Calculated properties

Formula  Space group  System  Method  Theoretical lowest direct band-gap energy E_dir [eV]
orthorhombic B2NP  Pmn21  under 12 GPa pressure  PBE0  2.315
Zn4SSe3  P3m1  -  LDA+U  1.557
rhombohedral Mg2Cd3S3Se2  R3m  -3% (0001) biaxial strain  PBEsol  0.773
trigonal K2GeH6  P-3m1  lattice parameters set to K2SiH6 values  DD-RSH-CAM  3.319